First-principles data

With r2SCAN+SOC, we obtain for a (100)-oriented Pd₄Au₂Cu₅ surface (C2/m, No. 12) (19.2 Å thick layer) a work function Φ of 4.68 eV.
With r2SCAN+SOC, we obtain for the (010) surface of Pd3Au2Al (Cmmm) (12.4 Å film) a work function Φ of 4.92 eV.
With HSE06, we obtain for a two-dimensional crystal of PtNb₂S₆ (remark: doubtful) a work function Φ of 5.84 eV.
Calculations on a (110)-oriented MgNi₂H₃ surface (Cmce, No. 64) (9.9 Å thick layer) with r2SCAN+rVV10 yield a work function Φ of 4.07 eV.
With LDA, we obtain for the (110) surface of Ca2Bi3 (C2/m) (12.0 Å film) a work function Φ of 4.15 eV.
With HSE06, we obtain for a slab model of the (010) surface of Hf₂ZnSi (roughly 9 angstroms thick, using the ordered phase's crystallographic axes, outermost zinc atoms replaced by mercury) a work function Φ of 4.29 eV.
With r2SCAN+SOC, we obtain for a (101̄0)-oriented WB₄ surface (P6₃/mmc, No. 194) (7.6 Å thick layer) a work function Φ of 5.33 eV.
Calculations on a (101̄1)-oriented CaMg₃ surface (P6₃/mmc, No. 194) (7.9 Å thick layer) with MS-PBEl yield a work function Φ of 3.34 eV.